Calculated properties

As measured, Ge2Bi2Te5 (trigonal, P-3m1) has a density of 7.244 g/cm³ (calculated from lattice parameters). Within PBEsol, Ge₂Bi₂Te₅ (Cm) is found to have a density of 7.112 g cm⁻³, a mean distance to the closest neighbouring atom of 2.870 Å, a lattice parameter along the a axis of 13.53 Å, a cell parameter along the b axis of 6.088 Å, a lattice constant c of 9.547 Å and a conventional unit cell angle β of 134.5 deg.

Within r2SCAN, neutral H at an interstitial site in Y₂Sc₂InN₅ (C2/m) (30-atom cell, chemical potentials of the pure elements) is found to have a formation energy E_f of 1.00 eV.

A neutral vacancy on the Ti sublattice in beta-TiCl₃ (24-atom host supercell) was studied in r2SCAN+rVV10 (remark: doubtful: the average over energy may be far from the value at the Fermi level itself, and can even change the other way), where its near-Fermi-level density of states (DOS, window half-width ≈ 0.4 eV) equals 0.066 states/eV per atom.

B2 CsBr was studied in PBE, where its mean atomic volume equals 42.4 Å³ per atom.

Within PBE, RuCoSi₂ (P2₁) is found to have a near-Fermi-level density of states (DOS, window half-width ≈ 0.2 eV) of 0.546 states/eV per atom, a spin polarisation near the Fermi level of -13.63 % and a largest single-site spin moment (m_max) of 0.569 μB.

Within PBE, an Ag-for-Hg substitution in Cd₂HgZnSe₄ (P1) (1/4 substitution) is found to have a ΔE_sub of 0.80 eV.

The (100) facet of Pb₄SnSe₅ (I4/mmm) (4.3 Å slab) was studied in PBE, where its electron affinity (EA) equals 3.15 eV.

A 2D slab of TaTe₂ (R3̄m) (1L) was studied in PBE+D3(BJ), where its cleavage energy equals 0.62 J m⁻².